Calculated properties

Crystal  Symmetry  System  Functional  Remark  Result
CaAu2Al3  C2/m  -  DFT (r2SCAN)  -  unscreened plasma energy of free electrons 4.96 eV; least unscreened plasma energy over polarisations 3.91 eV; lowest plasmon 13.33 eV; plasmonic quality −ε1/ε2 at 633 nm 0.62; sunlight absorbed by an opaque piece 35 %; daylight through a 10 nm film 37 %
AlSe (aluminum monoselenide)  #160  -  r²SCAN+rVV10  -  mean electron mass 0.48 electron masses
Ac2I2MgN2  #139  -  r²SCAN+rVV10  -  nearest neighbours (Mg–N) 2.14 Å; nearest neighbours (Ac–N) 2.67 Å; nearest neighbours (Mg–I) 3.43 Å
Fe4VZr  #216  -  DFT (r2SCAN)  -  volume 13.8 Å³ per atom
Ag2CLa4  #12  -  DFT (r2SCAN)  -  electrons per atom (filled shells, C 2p) 3.1; band centre from the Fermi level (filled shells, C 2p) -1.75 eV
Np(SeO3)2 (neptunium(IV) selenite)  #14  -  DFT (r2SCAN)  -  mean electron mass 14.00 electron masses
CuMgSnS4  Imma  -  DFT (r2SCAN)  -  elastic constant (C44) 31.9 GPa; elastic constant (C55) 30.5 GPa; elastic constant (C66) 22.1 GPa
Co2CrPt3  #65  -  DFT (r2SCAN)  -  plasma frequency 3.41 eV; rms Fermi velocity 3.41 ×10⁵ m/s; resistivity times mean free path 16.0 ×10⁻¹⁶ Ω m²; lowest plasma frequency 2.73 eV; highest plasma frequency 3.99 eV; resistivity times mean free path along best axis 11.7 ×10⁻¹⁶ Ω m²
Rb3Fe2H9  P63/mmc  -  DFT (r2SCAN)  -  energy of formation -0.13 eV per atom
HfLa3Rb3Te8  #166  -  r²SCAN+rVV10  -  mean Bader basin volume (Rb) 30.2 Å³; mean Bader basin volume (La) 23.8 Å³; mean Bader basin volume (Hf) 15.6 Å³; mean Bader basin volume (Te) 51.3 Å³
ordered K1.5Na0.5MgCl4  #164  -  r²SCAN+rVV10  -  volume 28.2 Å³ per atom
F8PaRbTl2  #119  -  DFT (r2SCAN)  -  hole mass (in the ab plane) 2.6 m_e
AlAuTe2  #84  -  r²SCAN+rVV10  -  shear modulus 6.7 GPa; Young's modulus 17.5 GPa; Poisson ratio 0.30; density 5.99 g/cm³; hydrostatic bulk modulus 14.6 GPa; universal anisotropy index 2.8
KNiPaS4  #2  -  DFT (r2SCAN)  -  energy of formation -1.40 eV per atom
ordered Sr1.5Ca1.5Au2  #38  -  DFT (r2SCAN)  -  interband ε2 (3 eV) 2.1; interband ε2 (5 eV) 3.6
Ga6ScY  #187  -  DFT (r2SCAN)  -  volume 18.2 Å³ per atom
Ba3FGaO4  #140  -  DFT (r2SCAN)  -  mean Bader charge (Ba) 1.57 e; mean Bader charge (Ga) 1.79 e; mean Bader charge (O) -1.41 e; mean Bader charge (F) -0.86 e
IrLa4Sn2  #12  -  DFT (r2SCAN)  -  shear modulus 23.8 GPa; Young's modulus 62.4 GPa; Poisson ratio 0.31; density 7.46 g/cm³; hydrostatic bulk modulus 53.6 GPa; universal anisotropy index 0.24
Au3GeIn  #11  -  DFT (r2SCAN)  -  reflectance (450 nm) 66 %; reflectance (550 nm) 69 %; reflectance (633 nm) 72 %; reflectance (650 nm) 71 %
Ga2PtY8  #12  -  DFT (r2SCAN)  -  interband ε2 (3 eV) 10; interband ε2 (5 eV) 5.6
Cu3IrLa2Sn4  #115  119Sn Mössbauer spectroscopy  DFT (r2SCAN)  -  mean isomer shift against CaSnO3 or SnO2 1.78 mm/s
alpha-arsenic telluride  -  -  r²SCAN+rVV10  -  mean Bader basin volume (As) 21.7 Å³; mean Bader basin volume (Te) 34.4 Å³
PtScSi3  #65  -  DFT (r2SCAN)  -  resistivity times mean free path along worst axis 51.6 ×10⁻¹⁶ Ω m²
Cl8FeK3Na3  #12  -  hybrid DFT (HSE06)  -  sizes of the largest moments within atomic spheres (Fe) 3.65 μB
Y3RhPd2InSn2  Amm2  -  DFT (r2SCAN)  -  states at the Fermi level 0.47 per eV per atom
MoPt2Ge2Si  Pmc21  -  DFT (r2SCAN)  -  volume 15.5 Å³ per atom
Ni2Pt6Ge  C2/m  -  DFT (r2SCAN)  -  resistivity times mean free path along worst axis 15.3 ×10⁻¹⁶ Ω m²; spin polarisation of current 22 %
C9H10HoNO9  #2  -  r²SCAN+rVV10  -  electron mass within layers 28 m_e; electron density of states mass 13 m_e; effective density of conduction states at 300 K 1.1e+21 per cm³; distance to the next conduction band 0.00 eV; hole mass within layers 43 m_e; hole density of states mass 16 m_e
BiInPd2Zr2  #122  -  r²SCAN shifted to the HSE06 gap  -  refractive index at long wavelengths 4.55; electronic permittivity 20.7; refractive index at 589 nm 5.24; birefringence at long wavelengths 0.020; birefringence at 589 nm 0.265; onset of direct absorption at 1 per μm 0.86 eV
CMn5Si  #63  -  DFT (r2SCAN)  metallic, and in good metals electrons carry most of the heat  bulk over shear modulus 1.37; longitudinal sound speed 6.27 km/s; transverse sound speed 3.82 km/s; mean sound speed 4.22 km/s; Debye temperature 561 K; minimum lattice thermal conductivity 1.5 W/(m K)
ErPdSn  #62  -  DFT (r2SCAN)  -  elastic constant (C44) 40.2 GPa; elastic constant (C55) 42.9 GPa; elastic constant (C66) 37.7 GPa
Y6Si2PSe3  C2/m  -  DFT (r2SCAN)  -  resistivity times mean free path along worst axis 48.0 ×10⁻¹⁶ Ω m²